DFT results

product complex of the gas-phase reaction Ti(N(CH3)2)4 + SiH3NHSiH3 → Ti(N(SiH3)2)(N(CH3)2)3 + HN(CH3)2, singlet; second reactant: a molecular model of an imide bridge; surface modeled: silicon nitride by ωB97X-D3(BJ) → distance between the H and N atoms that become bonded in the reaction 1.01 Å, H-N Mayer bond order (bond formed by the reaction) 0.93
product complex of the gas-phase silylation Cu(iPr-amd) + SiH2Cl2 → Cu(SiHCl2) + HiPr-amd, singlet; HiPr-amd: N,N'-diisopropylacetamidine, iPr-amd: N,N'-diisopropylacetamidinate by ωB97X-D3(BJ) → distance between the H and N atoms that become bonded in the reaction 1.01 Å, H-N Mayer bond order (bond formed by the reaction) 0.98